As2S3 (Pnma), germanium replacing arsenic (5-fold site), 6.25% Ge; LC-ωPBE (remark: doubtful: the cells may differ in a second way, such as a distortion that only some of them made, so their differences needn't come from the stated change); theoretical largest spacing between adjacent energy levels near the Fermi level: 4.836 eV; theoretical electronic gap between occupied and empty levels: 4.836 eV [measured: undoped As2S3 (phase not stated): band gap = 2.5 eV (single crystal, indirect, optical absorption)]
YbAu2 (I4/mmm), Ta substituting for Yb, 1 in 9; DFT (PBEsol); density of states within about 0.4 eV of the Fermi energy: 4.788 states/eV per atom
Mg2CdZnO4 (I-42m), copper replacing cadmium, 1 in 8; HSE06 hybrid DFT; theoretical electronic gap between occupied and empty levels: 2.875 eV; total spin magnetic moment of the cell: 1 μB; maximum spin magnetic moment on a single atom: 0.783 μB
V8Ga2C3N3 (P-3m1), Fe substituting for Ga, 25% Fe; r2SCAN meta-GGA (remark: doubtful); cell length a: 2.924 Å; cell length c: 22.30 Å; avg. dopant–NN distance (12 neighbors): 2.794 Å; per-atom volume change ΔV/V0: 0.552 %